Calculated properties

rearranged form of amorphous SiO2 with OH, recoil ejection of O from the surface, O sitting 1.59 Å below the top atom, 2-fold coordinated to substrate Si, kicked straight out along the normal, lateral cell area 1.45 nm², 0 K by r2SCAN molecular dynamics (remark: not checked against measurements; a learned potential made the glass; from the kinematics of one elastic head-on hit from behind, so not a sputtering threshold) → lowest helium-ion bombardment energy capable of producing the threshold recoil 19.1 eV, lowest neon-ion bombardment energy capable of producing the threshold recoil 12.4 eV, lowest argon-ion bombardment energy capable of producing the threshold recoil 15.0 eV, lowest krypton-ion bombardment energy capable of producing the threshold recoil 22.7 eV, lowest xenon-ion bombardment energy capable of producing the threshold recoil 31.6 eV, threshold electron energy for knock-on ejection 82.5 keV